First-principles data

[r²SCAN+D3(BJ)] Hf1 S2 Se1 Te3 Zr2 in Cm, no. 8: volume per atom = 28.1 Å3/atom
[LDA] C3 Ga1 Ge1 N1 Si2 in Pm, no. 6: volume per atom = 10.7 Å3/atom
[PBEsol] Mg1 O2 Zn1 in Pmmn, no. 59: volume per atom = 9.5 Å3/atom
[SevenNet-0 (machine-learned potential)] Al3 Hf1 Zn3 in R-3m, no. 166: volume per atom = 18.3 Å3/atom